| crystal | space group | functional | result |
|---|---|---|---|
| Ba₂GaRuO₆ | No. 225 | r2SCAN | electron density of states mass 2.0 m_e; effective density of conduction states at 300 K 7.1e+19 per cm³; distance to the next conduction band of its spin 0.36 eV; hole mass 2.6 m_e; hole density of states mass 3.2 m_e; effective density of valence states at 300 K 1.4e+20 per cm³ |
| CsPt₂S₃ | No. 166 | r²SCAN+rVV10 | electron density of states mass 1.4 m_e; effective density of conduction states at 300 K 4e+19 per cm³; distance to the next conduction band 0.63 eV; hole mass 1.9 m_e; hole density of states mass 7.2 m_e; effective density of valence states at 300 K 4.8e+20 per cm³ |
| Rb4PaU3S12 | Im-3m | r²SCAN+rVV10 | nearest neighbours (U–S) 2.59 Å; nearest neighbours (Pa–S) 2.61 Å; nearest neighbours (Rb–S) 3.68 Å |
| CaLaPd₄Ga₂ | No. 187 | r2SCAN | calculated band gap 0.00 eV |